DFT results

Q: What does PET-MAD-S 1.6 (machine-learned potential) give for PbZrO3 (lead zirconate) in Amm2 (+1.5% shear deformation between [100] and [010])?
A: The energy relative to the unstrained cell is 0.744 meV/atom and the shear stress is 1.076 GPa.

Task: estimate the GFN1-xTB (tight binding) result for Ga2InPAs2 in P3m1 (-3% isotropic strain within the (0001) plane).
Answer: energy relative to the unstrained cell 17.25 meV/atom and mean in-plane stress, positive in tension -3.978 GPa

Q: What does r2SCAN+D3(BJ) give for HfTi2Te6 in P-31m (ε_biax = +2.4% in the (0001) plane, all other strains zero)?
A: The energy relative to the unstrained cell is 10.12 meV/atom and the mean in-plane stress, positive in tension is 2.383 GPa.

Task: estimate the r2SCAN+D3(BJ) result for Lu2Br5 in P21/m (uniaxial strain ∥ [010]: -1.5%).
Answer: energy relative to the unstrained cell 1.286 meV/atom and uniaxial stress, positive in tension -1.017 GPa